Simulation summary

compound, symmetry, case, method, remark, result
Hf3Nb6Al5Hg, Pmc21, two widely spaced dopants, optB88-vdW, -, density of states within about 0.4 eV of the Fermi energy 0.755 states/eV per atom
V5S4, I4/m, "Pd_V (7-fold site), 1/15 substitution", r²SCAN, "doubtful: the average over energy may be far from the value at the Fermi level itself, and can even change the other way", density of states within about 0.4 eV of the Fermi energy 0.566 states/eV per atom
Mg3Au12In, P4/mmm, -, r²SCAN, -, density of states within about 0.4 eV of the Fermi energy 0.305 states/eV per atom
La3Sc2Ge3, P63/mcm, "neutral N interstitial, 32-atom cell", r2SCAN+SOC, -, density of states within about 0.4 eV of the Fermi energy 0.858 states/eV per atom
B2 IrAl, Pm-3m, "Sc_Ir, with 6.25% scandium", GGA-PBEsol, -, density of states within about 0.4 eV of the Fermi energy 0.427 states/eV per atom
Co3Si, P63/mmc, "Sb substituting for Si, 1 in 6", HISS, -, density of states within about 0.4 eV of the Fermi energy 0.445 states/eV per atom
LaCo2SiP, I4mm, -, HSE, -, density of states within about 0.4 eV of the Fermi energy 0.352 states/eV per atom; spin polarisation near the Fermi level -7.50 %; highest spin moment of any atom 1.186 μB
Ba2Ag4Bi3Sb, C222, "Mn_Bi (5-fold site), 1/9 substitution", r²SCAN, -, density of states within about 0.4 eV of the Fermi energy 0.305 states/eV per atom; spin polarisation near the Fermi level -2.60 %; total spin magnetic moment of the cell 4.843 μB; highest spin moment of any atom 4.485 μB
HfPd4In3, I4/mmm, "neutral Vac_Pd, 32-site supercell", r2SCAN+SOC, -, density of states within about 0.4 eV of the Fermi energy 0.316 states/eV per atom
Mn2TiCrTe6, R3, "neutral Te_Mn (next to 6 Te and 1 Ti), 30-site supercell", r²SCAN, -, density of states within about 0.4 eV of the Fermi energy 0.429 states/eV per atom; spin polarisation near the Fermi level 13.90 %; total spin magnetic moment of the cell 4.076 μB; highest spin moment of any atom 4.338 μB
Ga3BN2As2, Cm, -, vdW-DF-cx, -, density of states within about 0.4 eV of the Fermi energy 0.060 states/eV per atom
Ta2GaC, R3m, -, optPBE-vdW, -, density of states within about 0.4 eV of the Fermi energy 0.329 states/eV per atom
Co2Zr3Si4, C2/m, "Hf_Zr (8-fold site), with 11.1% hafnium", HSE, -, density of states within about 0.4 eV of the Fermi energy 0.406 states/eV per atom
Au7Al5, C2/m, "Hg_Al (12-fold site), 1/15 substitution", GGA-PBEsol, -, density of states within about 0.4 eV of the Fermi energy 0.274 states/eV per atom
PtTa2S6, C2/m, "As_S (site 1 of 3), 1/18 substitution", HSE06+D3(BJ), -, density of states within about 0.4 eV of the Fermi energy 0.088 states/eV per atom
Y2ScZr3N6, C2/m, -, HISS, -, density of states within about 0.4 eV of the Fermi energy 0.185 states/eV per atom
MgAuSb, I-4m2, "Sn_Sb, doped with 12.5% tin and biaxially strained by -2% in the (001) plane", HSE, -, density of states within about 0.4 eV of the Fermi energy 0.095 states/eV per atom
BaIr2BP, I4mm, "Ga_B, 1/5 substitution", DFT-LDA, -, density of states within about 0.4 eV of the Fermi energy 0.290 states/eV per atom
tantalum(III) nitride (TaN), P-62m, "Lu_Ta (6-fold site), 1/18 substitution", HSE, -, density of states within about 0.4 eV of the Fermi energy 0.102 states/eV per atom
BaSr3Zn2, P4mm, "Zr substituting for Sr (13-fold site), 1 in 12", HSEsol, -, density of states within about 0.4 eV of the Fermi energy 0.688 states/eV per atom
BaNb7O9, P4/mmm, -, BEEF-vdW, -, density of states within about 0.4 eV of the Fermi energy 0.290 states/eV per atom
Ni2B, Pnma, "neutral O interstitial, 24-atom cell", GGA-PBEsol, -, density of states within about 0.4 eV of the Fermi energy 0.492 states/eV per atom
Y2Pt8P, Cm, -, optB88-vdW, -, density of states within about 0.4 eV of the Fermi energy 0.451 states/eV per atom
GdAgCu4, F-43m, -, PBEsol+SOC, -, density of states within about 0.4 eV of the Fermi energy 0.506 states/eV per atom; highest spin moment of any atom 6.785 μB; max. abs. orbital moment on a single atom 0.036 μB
Sc5CSe4, I4/m, "Br_Se, 1/12 substitution", DFT-LDA, -, density of states within about 0.4 eV of the Fermi energy 0.505 states/eV per atom
MnFeB8, P2/m, -, v2-sregTM, -, density of states within about 0.4 eV of the Fermi energy 0.222 states/eV per atom; spin polarisation near the Fermi level -9.07 %; highest spin moment of any atom 0.570 μB
V4Mo5, C2/m, -, r2SCAN+rVV10, -, density of states within about 0.4 eV of the Fermi energy 0.667 states/eV per atom
MoNiAu2, P4mm, "neutral Mo-on-Ni antisite, 32-atom cell", r²SCAN, "doubtful: the cells may differ in a second way, such as a distortion that only some of them made, so their differences needn't come from the stated change", density of states within about 0.4 eV of the Fermi energy 0.613 states/eV per atom
PtAl5, I4/mcm, "Ir_Pt, 1/4 substitution", HSE, doubtful, density of states within about 0.4 eV of the Fermi energy 0.193 states/eV per atom
SnNb2MoS8, P3m1, -, rVV10, -, density of states within about 0.4 eV of the Fermi energy 0.390 states/eV per atom; spin polarisation near the Fermi level -7.45 %; highest spin moment of any atom 0.380 μB
Y5BSe4, I4/m, -, r2SCAN-L, -, density of states within about 0.4 eV of the Fermi energy 0.350 states/eV per atom
HfZrCS, P63mc, "neutral Vac_Hf, 32-site supercell", r2SCAN+SOC, -, density of states within about 0.4 eV of the Fermi energy 0.241 states/eV per atom